{"formula": "reaction (Cp)* → cyclo[CCHCHCHCH]* + H* on Rh(111) precovered with 4.0 CO per nm²", "case": "1.01 nm² cell", "xc": "RPBE//rev-vdW-DF2", "activation barrier relative to the adsorbed reactant [eV]": 1.31, "activation energy of the reverse reaction from the separately adsorbed products [eV]": 0.46, "ΔE_a,app (covered − clean), with gas-phase reference states [eV]": 0.06}
{"formula": "*Mo(NH3)F3 → *Mo(NH2)(HF)F2 on β-Mo2N(001) (Mo/N termination)", "xc": "r2SCAN+rVV10//rev-vdW-DF2", "remark": "the same calculation in rev-vdW-DF2 missed its lab check", "activation barrier relative to the adsorbed reactant [eV]": 1.17}
{"formula": "the reaction Al(CH3)Cl* → Al(CH3)* + Cl* on Al-terminated θ-CuAl2(001)", "xc": "r2SCAN+rVV10//rev-vdW-DF2", "remark": "the same calculation in rev-vdW-DF2 missed its lab check", "activation barrier relative to the adsorbed reactant [eV]": 0.55}
{"formula": "the reaction CoCp(CO)2* → Co(cyclo[CCHCHCHCH])(CO)2* + H* on Co(0001)", "xc": "rev-vdW-DF2", "remark": "this method missed its lab check; a lower path, on which other bonds change too, may exist", "activation barrier relative to the adsorbed reactant [eV]": 0.84, "transition-state energy relative to the gas-phase reactant [eV]": -1.73}
{"formula": "the reaction CH3F* → CH3* + F* on Mo(111)", "xc": "RPBE//rev-vdW-DF2", "activation barrier relative to the adsorbed reactant [eV]": 0.90, "transition-state energy relative to the gas-phase reactant [eV]": 0.87}
{"formula": "opening of the surface-bound cyclo[BBB] ring into an adsorbed BBB chain on the (0001) face of ruthenium", "xc": "rev-vdW-DF2", "remark": "this method missed its lab check", "activation barrier relative to the adsorbed reactant [eV]": 0.11}
{"formula": "chain-breaking step C6* → CCCC* + C2* on the Ni/Si-terminated NiSi(111) slab", "case": "chain-C6: a chain of bare carbon atoms", "xc": "optB88-vdW//rev-vdW-DF2", "remark": "the same calculation in rev-vdW-DF2 missed its lab check; the surface itself rearranges; the saddle has no imaginary mode on a rigid slab; the barrier may be too low, as DFT didn't follow the whole path", "activation barrier relative to the adsorbed reactant [eV]": 1.37}
{"formula": "surface reaction CHNC_ads → CH_ads + CN_ads over Ir(111)", "xc": "r2SCAN+rVV10//rev-vdW-DF2", "remark": "the same calculation in rev-vdW-DF2 missed its lab check", "activation barrier relative to the adsorbed reactant [eV]": 0.71}
{"formula": "reaction Zr(N(CH3)2)4* → Zr(CH3NCH2)(N(CH3)2)3* + H* on Si-terminated ZrSi2(021) (axes c < a < b)", "xc": "r2SCAN+rVV10//rev-vdW-DF2", "remark": "the same calculation in rev-vdW-DF2 missed its lab check", "activation barrier relative to the adsorbed reactant [eV]": 0.95, "transition-state energy relative to the gas-phase reactant [eV]": -1.62}
{"formula": "Cl atom transfer from adsorbed SiClF to the Si-terminated NbSi2(10-12) surface, leaving SiF*", "xc": "optB88-vdW//rev-vdW-DF2", "remark": "the same calculation in rev-vdW-DF2 missed its lab check", "activation barrier relative to the adsorbed reactant [eV]": 0.30}
{"formula": "formation of adsorbed EtCp and SiH3 from adsorbed cyclo[C(CH2CH3)(SiH3)CHCHCHCH] on CsCl-type RuSi(110) terminated by both ruthenium and silicon", "xc": "rev-vdW-DF2", "remark": "this method missed its lab check; it probably has a faster way to split", "activation barrier relative to the adsorbed reactant [eV]": 1.17, "transition-state energy relative to the gas-phase reactant [eV]": -1.32}
{"formula": "Ti(HCl)(NH)Cl3* → Ti(NH)Cl3* + HCl* on N/Ti-terminated TiN(100)", "xc": "optB88-vdW//rev-vdW-DF2", "remark": "the same calculation in rev-vdW-DF2 missed its lab check; freeing the products takes more than this barrier; only an estimate, as no saddle converged; a reactant or product has no intact minimum", "activation barrier relative to the adsorbed reactant [eV]": 0.16}